When a C substitutional on Si next to an interstitial H atom (C_Si–H_i) in alpha-quartz O2Si (charge 0, spin 1/2, about C1 symmetry, nucleus: Si with 4 O at 1.60 to 1.65 Å, 2.67 Å from the atom with the most spin) is calculated with r²SCAN on HSE06 geometries (remark: this charge is never the stable one), the integrated spin magnetization in the atom's Voronoi volume is 0.004 electrons.

We ran r²SCAN on HSE06 geometries on a N substitutional on O next to a vacant La site (N_O–Va_La) in hexagonal La2O3 (charge +1, spin 1/2, on the O site with 4 La at a mean 2.39 Å, about C1 symmetry, nucleus: La with 6 O at 2.34 to 2.56 Å and 1 N at 3.26 Å, 3.26 Å from the atom with the most spin) and found that its integrated spin magnetization in the atom's Voronoi volume is 0.004 electrons.

We ran HSE06 hybrid DFT on a P substitutional on Ge next to a vacant Si site (P_Ge–Va_Si) in zinc-blende GeSi (F-43m) (an ordered alloy, charge 0, spin 1/2, about Cs symmetry, nucleus: Si with 4 Ge at 2.39 to 2.43 Å, 5.91 Å from the atom with the most spin, mean of 2 alike) and found that its integrated spin magnetization in the atom's Voronoi volume is 0.030 electrons, its s contribution to the site's PAW-sphere spin magnetisation is 0.002 electrons and its l = 1 component of the spin population in the atom's PAW sphere is 0.012 electrons.

We ran DD-PBE0 on HSE06 geometries on a F substitutional on O next to an interstitial H atom (F_O–H_i) in monoclinic O2Zr (P2_1/c) (charge +1, spin 1/2, on the O site with 3 Zr at a mean 2.09 Å, about C1 symmetry, nucleus: Zr with 7 O at 2.05 to 2.25 Å, 3.34 Å from the atom with the most spin) (remark: this charge is never the stable one) and found that its integrated spin magnetization in the atom's Voronoi volume is 0.027 electrons.

We ran HSE06 hybrid DFT on Ge on Si's site next to interstitial Fe in diamond cubic Si (Fd-3m) (charge +1, spin 3/2, about Cs symmetry, nucleus: Si with 4 Si at 2.33 to 2.35 Å, 4.8 Å from the atom with the most spin) and found that its integrated spin magnetization in the atom's Voronoi volume is 0.017 electrons, its s contribution to the site's PAW-sphere spin magnetisation is 0.002 electrons and its l = 1 component of the spin population in the atom's PAW sphere is 0.009 electrons.

When a N substitutional on O (N_O) in rutile O2Sn (P4_2/mnm) (charge +2, spin 1/2, about C1 symmetry, nucleus: Sn with 5 O at 1.94 to 2.44 Å and 1 N at 2.06 Å, 2.06 Å from the atom with the most spin) is calculated with r²SCAN on HSE06 geometries (remark: this charge is never the stable one), the integrated spin magnetization in the atom's Voronoi volume is -0.007 electrons.

We ran r²SCAN on HSE06 geometries on a C interstitial next to an interstitial H atom (C_i–H_i) in C (Fd-3m) (charge 0, spin 1/2, about Cs symmetry, nucleus: C with 1 H at 1.01 Å and 3 C at 1.32 to 1.44 Å, part of the defect, 1.32 Å from the atom with the most spin) and found that its integrated spin magnetization in the atom's Voronoi volume is -0.002 electrons.

We ran r²SCAN on HSE06 geometries on an interstitial N atom (N_i) in cubic AsGa (charge 0, spin 1/2, about C2v symmetry, nucleus: Ga with 1 N at 1.92 Å and 3 As at 2.42 to 2.56 Å, 3.01 Å from the atom with the most spin, mean of 2 alike) and found that its integrated spin magnetization in the atom's Voronoi volume is 0.012 electrons.